Calculated properties

| Crystal | Symmetry | System | Method | Result |
|---|---|---|---|---|
| Ag2ScSr | P4/mmm | - | PET-OMAD-S (machine-learned potential) | formation energy -0.2 eV/atom |
| ordered In0.6Al0.4Sb0.4As0.6 | R3m | -1% uniaxial strain along [1-100] | DFT-HSE06 | volume 29 Å³/atom |
| TlPbBr3 | R3c | - | BEEF-vdW | formation energy -1.1 eV/atom |
| BiAlScLiO6 | R3 | - | DFT-PBEsol | volume 11 Å³/atom |